DFT results

According to HSE06, AgHfTeO6 (C2/c) has a computed band gap of 1.9 eV.

According to r2SCAN, LaScMgGa (F-43m) has a computed band gap of 0.0 eV.

At the HSE06 level, NaCeMgBr6 (P-31c) shows a computed band gap of 4.8 eV.

According to r²SCAN+rVV10, Y4AlSe2 (Cmcm) has a computed band gap of 0.0 eV.

According to r2SCAN, CrAu4 (I4/m) has a computed band gap of 0.0 eV.

According to HSE06, AgZn2AlO4 (I-42m) has a computed band gap of 1.9 eV.

At the HSE06 level, MnSnF6 (P312) shows a computed band gap of 4.2 eV.

According to HSE06, Ca3BiSb (Pmmn) has a computed band gap of 1.0 eV.

At the HSE06 level, BaCo2(PO4)2 (P21/c) shows a computed band gap of 5.0 eV.

At the r²SCAN+U level, Na2Cu2B12O21 (C2/c) shows a computed band gap of 2.8 eV.

According to r2SCAN, BaZn2 (C2/c) has a computed band gap of 0.0 eV.

According to HSE06, Ba3Ir2O9 (R-3c) has a computed band gap of 2.4 eV.

According to r²SCAN+rVV10, Sr3SnN (P-1) has a computed band gap of 0.5 eV.

According to r2SCAN, Ca4AlSn3 (I4/mcm) has a computed band gap of 0.0 eV.

At the r2SCAN level, YSc2Cu2 (P4/mbm) shows a computed band gap of 0.0 eV.

According to HSE06, Rb3Dy2HoO6 (C2/m) (remark: 4f levels left out) has a computed band gap of 5.1 eV.